Simulation summary

Formula  Symmetry  System  Functional  Ionization potential [eV]
Al3Ga2AsSb4 (100) surface  Imm2  d_slab = 4.3 Å  GGA-PBE  4.97